First-principles data

Hf$_{4}$Si$_{2}$CN (space group P$\bar{3}$m1, no. 164) by SOGGA => near-Fermi-level density of states (DOS, window half-width ≈ 0.2 eV) 0.317 states/eV per atom
BaNiCu2 (space group R3m) by M11-L => near-Fermi-level density of states (DOS, window half-width ≈ 0.2 eV) 0.679 states/eV per atom, average v$_{F}$ 3.828 10⁵ m/s
HfTaCoSi$_{2}$ (space group I$\bar{4}$m2, no. 119) by HSE06 => near-Fermi-level density of states (DOS, window half-width ≈ 0.2 eV) 0.391 states/eV per atom, spin polarisation near the Fermi level 30.94 %, largest single-site spin moment (m$_{max}$) 1.924 μ_B
K2UBr6 (space group Fm-3m) by r2SCAN (remark: doubtful) => near-Fermi-level density of states (DOS, window half-width ≈ 0.2 eV) 0.915 states/eV per atom, spin polarisation near the Fermi level 100 %